PET-MAD predicts that yttrium zirconium silicide (YZrSi2) (space group P21/m, no. 11) (temperature: 1200) has a mean α_L (300–1200 K) from uMLIP molecular dynamics of 11.2 10⁻⁶/K and a max-to-min spread Δα of the unit-cell axial expansivities between 300 and 1200 K in MD simulations using a universal potential of 15.6 10⁻⁶/K.
PET-MAD, by classical dynamics predicts that calcium magnesium metasilicate (CaMgSi2O6) (space group P-1, no. 2) (temperature: 1200) has a mean α_L (300–1200 K) from uMLIP molecular dynamics of 10.1 10⁻⁶/K.
PET-MAD predicts that ZrPtGe (space group F-43m) (temperature: 1200) has a mean α_L (300–1200 K) from uMLIP molecular dynamics of 8.9 10⁻⁶/K and a max-to-min spread Δα of the unit-cell axial expansivities between 300 and 1200 K in MD simulations using a universal potential of 0.0 10⁻⁶/K.